Calculated properties

Crystal  Symmetry  System  Method  Remark  Result  experimental value
ordered Hf0.25Ti0.75O2  Cm  sheared by +2.4% between the [001] and [010] axes  PBEsol  -  theoretical energy band gap 2.9 eV  -
K3ClBr2  P-6m2  -  PBEsol  -  lowest optical phonon frequency at Γ (imaginary shown as negative) 47.79 1/cm  -
α-NiS  P63/mmc  +2% biaxial strain in the (0001) plane, other dimensions held  MACE-MPA-0 (machine-learned potential)  -  lowest optical phonon frequency at Γ (imaginary shown as negative) 51.70 1/cm  -
IrPtO4  P-3m1  -  PBEsol  -  density of electronic states g(E) within roughly 0.2 eV on either side of the Fermi level 0.435 states/eV per atom  -
Ta2NiSe5  -  sheet  PBEsol  -  electron work function 5.0 eV  -
InGaO3  R3c  cell parameters taken from BiGaO3  MACE-MPA-0 (machine-learned potential)  -  bulk modulus B0 74 GPa  -
MgCd  P3m1  -  WC  doubtful: the k-mesh, or the interpolation on it, may be too coarse  density of electronic states g(E) within roughly 0.2 eV on either side of the Fermi level 0.395 states/eV per atom  -
Rb2PdCl4 (rubidium tetrachloropalladate)  P4/mmm  -  rVV10  -  theoretical energy band gap 1.6 eV  -
Ba2OI2  Ibam  -  HSE06@PBE  -  theoretical energy band gap 4.3 eV  -
Bi2RuGaO6  P4/mmm  8 GPa  HSEsol  -  theoretical energy band gap 0.0 eV  -
Al7P3Sb4  R3m  cell parameters taken from Ga7P3Sb4  PBEsol  -  average distance from each atom to its closest neighbor 2.472 angstrom; average distance from the Al site to its 4 nearest neighbors 2.531 angstrom  -
ordered SnS1.25Se0.75  Cm  uniaxial strain ε = +1.6% along [100]  MACE-MPA-0 (machine-learned potential)  -  total energy per atom referenced to zero strain 1.119 meV atom⁻¹; uniaxial normal stress (compression negative) 0.897 GPa  -
zinc-blende indium arsenide  -  uniaxial strain ε = -1% along [001]  PBEsol  -  ρ 5.601 g cm⁻³; average distance from each atom to its closest neighbor 2.634 angstrom; minimum first-shell coordination distance d_min of As 2.634 angstrom; maximum first-shell bond length around arsenic 2.634 angstrom; mean transverse strain ε_trans 0.375 %  unstrained InAs (F-43m): density = 5.68 g/cm³ (300 K)
ordered Hf0.75Zr0.25O2  P-42m  (001) in-plane biaxial strain of -3.6%  PBEsol  -  strain along the (001) plane normal 1.933 %  -
ZrGe2N4  R3m  -  mBJ  -  electron effective mass m* 0.19 m_e  -
Mg2ScNbO6  P4/mmm  -  r2SCAN  doubtful  hole conductivity effective mass (directional harmonic mean) 1.745 m_e  -
NaLaHf2O6  Amm2  2 GPa  PBE  -  cell parameter a 8.250 angstrom; b-axis length 5.745 angstrom; c 5.799 angstrom; ρ 7.430 g cm⁻³; average distance from each atom to its closest neighbor 2.139 angstrom; minimum first-shell coordination distance d_min of Na 2.518 angstrom  -
Zn5HgS6  P3m1  -  r2SCAN  -  formation energy -0.8 eV per atom  -
Mg2TiSiO6  R3  9 GPa  r2SCAN0  -  theoretical Eg^dir 6.375 eV  -
ordered Sn0.25Si0.25Ge0.5  R3m  uniaxial strain ε = -1.6% along [0001]  revTPSS  -  density of electronic states g(E) within roughly 0.2 eV on either side of the Fermi level 0.046 states/eV per atom; total energy per atom referenced to zero strain 2.408 meV atom⁻¹; uniaxial normal stress (compression negative) -1.947 GPa  -
ordered Ge0.5Si0.5O2  P63  6 GPa  r2SCAN  -  volume per atom 15 A^3/atom  -
BiPSe4  Cmcm  -  r2SCAN  -  formation energy -0.1 eV per atom  -
vysotskite (palladium sulfide)  -  -  MACE-MPA-0 (machine-learned potential)  -  formation energy -0.4 eV per atom  formation enthalpy = -0.389 eV/atom
La2Sn  P63/mmc  -  r2SCAN  -  formation energy -0.7 eV per atom  -